DFT results

the gas-phase ligand exchange Ir(MeCp)(chd) + AlCl3 → Ir(chd)Cl + Al(MeCp)Cl2 (chd: 1,3-cyclohexadiene) was studied in transition-state theory with Eckart tunneling on PBE0-D3(BJ)//ωB97X-D3(BJ) (remark: not checked against measurements; in ωB97M-V at 300 °C it's limited by the products' separation, so only an upper bound), where its log10 k_HPL at 100 °C (k in cm³/molecule/s) equals -28.2, its log10 k_HPL at 200 °C (k in cm³/molecule/s) equals -24.0, its log10 k_HPL at 300 °C (k in cm³/molecule/s) equals -21.2 and its log10 k_HPL at 400 °C (k in cm³/molecule/s) equals -19.2.
the gas-phase conversion of Al(CH3)2Cl to Al(SiCl3)(CH3)Cl via silylation by SiHCl3 with release of CH4 was studied in transition-state theory with Eckart tunneling on r2SCAN-D4//ωB97X-D3(BJ) (remark: not checked against measurements), where its log10 k_HPL at 100 °C (k in cm³/molecule/s) equals -29.8, its log10 k_HPL at 200 °C (k in cm³/molecule/s) equals -26.7, its log10 k_HPL at 300 °C (k in cm³/molecule/s) equals -24.7 and its log10 k_HPL at 400 °C (k in cm³/molecule/s) equals -23.2.
the ligand-exchange pathway from MoBr4 + AlH3 to MoHBr3 + AlH2Br in the gas phase was studied in transition-state theory with Eckart tunneling on ωB97M-V//ωB97X-D3(BJ) (remark: not checked against measurements; in ωB97M-V at 300 °C it's limited by collisions, so only an upper bound; part of the path wasn't followed, so the barrier may be higher; overstated, as the saddle lies below the reactants), where its log10 k_HPL at 100 °C (k in cm³/molecule/s) equals -9.4, its log10 k_HPL at 200 °C (k in cm³/molecule/s) equals -9.3, its log10 k_HPL at 300 °C (k in cm³/molecule/s) equals -9.3 and its log10 k_HPL at 400 °C (k in cm³/molecule/s) equals -9.3.
the gas-phase reaction CH3C(O)OH + Si(OCH3)(OSiH3)3 → CH3OH + Si(OSiH3)3(OC(O)(CH3)) (second reactant: a molecular model of a methoxy group; surface modeled: silica) was studied in transition-state theory with Eckart tunneling on PBE0-D3(BJ)//ωB97X-D3(BJ) (remark: not checked against measurements), where its log10 k_HPL at 100 °C (k in cm³/molecule/s) equals -21.3, its log10 k_HPL at 200 °C (k in cm³/molecule/s) equals -20.4, its log10 k_HPL at 300 °C (k in cm³/molecule/s) equals -19.9 and its log10 k_HPL at 400 °C (k in cm³/molecule/s) equals -19.4.